First-principles data

FeAl2Se4 (space group I-4) | r2SCAN meta-GGA | bulk modulus: 42 GPa
Er2Te4SO14 (space group P-1) | r2SCAN meta-GGA | electron density-of-states effective mass: 4.2 mₑ | conduction band effective density of states N_c at 300 K: 2.2e+20 per cm³ | energy of the next conduction band above the lowest one: 0.14 eV | hole mass: 6.2 mₑ | hole density-of-states effective mass: 6.9 mₑ | N_v at 300 K: 4.6e+20 per cm³
BaCa2Ga4 (space group Immm) | r2SCAN meta-GGA | mean Ba Bader volume: 27.8 Å^3 | mean Ca Bader volume: 17.2 Å^3 | mean Ga Bader volume: 32.9 Å^3
MnBrCl (space group C2/m) | r²SCAN+U+rVV10 | formation energy per atom: -1.45 eV per atom
Cu3Au5 (space group Cmmm) | r2SCAN meta-GGA | absorptive part of the interband relative permittivity at 0.5 eV: 83 | absorptive part of the interband relative permittivity at 0.75 eV: 22 | absorptive part of the interband relative permittivity at 1 eV: 9.3 | absorptive part of the interband relative permittivity at 1.25 eV: 4.9 | absorptive part of the interband relative permittivity at 1.5 eV: 2.9 | absorptive part of the interband relative permittivity at 2 eV: 6.9
Sc3RhO (space group I4/mcm) | r2SCAN meta-GGA | formation energy per atom: -1.71 eV per atom
Sc6AlSb2 (space group P-62m) | r2SCAN meta-GGA | N(E_F): 0.65 per eV per atom
InAm2SbO7 (space group Imma) | r2SCAN meta-GGA | average electron effective mass: 6.80 mₑ